Compound; Symmetry; Case; Functional; Remark; Result
AlN; -; Si(Al)-V(N) complex, charge -3, spin 1/2, about Cs symmetry, nucleus: Al with 4 N at 1.83 to 2.03 Å, 2.77 Å from the atom with the most spin; DD-PBE0 on HSE06 geometries; the sign means little, as η is near 1; quadrupole coupling eQVzz/h of ²⁷Al 9.28 MHz
α-Al2O3; R-3c; C on O's site next to Ga on Al's site, charge -1, spin 1/2, about C1 symmetry, nucleus: Al with 5 O at 1.88 to 2.05 Å and 1 C at 1.89 Å, 1.89 Å from the atom with the most spin; PBEsol on HSE06 geometries; -; "quadrupole coupling eQVzz/h of ²⁷Al -14.9 MHz; net spin on the atom (in its Voronoi cell) 0.015 electrons"